Computed values

| Crystal | Space group | Theory | Remark | E_f [eV/atom] |
|---|---|---|---|---|
| Hf2ZrGeO8 | No. 25 | vdW-DF2 | doubtful: it includes the strain energy of another functional's geometry | -3.1 |
| GeSiS4 | No. 115 | PBE+D3(BJ) | - | -0.5 |
| HfNbV2O8 | No. 12 | PBE | - | -2.7 |
| PbBi2TiO6 | R3 | r2SCAN | doubtful: it includes the strain energy of another functional's geometry | -1.9 |
| TaW2Mo | No. 15 | r2SCAN+rVV10 | doubtful: it includes the strain energy of another functional's geometry | -0.1 |
| LaPd2Sb2 | No. 129 | r2SCAN | - | -1.0 |
| CdIn2GeO6 | No. 187 | r2SCAN | - | -1.5 |
| Tl2Ga2Se3Te | P3m1 | PBE+D3(BJ) | - | -0.2 |